Calculated properties

r2SCAN meta-GGA run on TiNbGe4 [F222], at 20 GPa finished: maximum distance from Ti to its first-shell neighbors = 2.814 Å, ΔV/V_0 = -10.80 %
revPBE run on Fe2MnNiB2 [Fmm2] finished: net magnetic moment μ = 1.01 Bohr magnetons per atom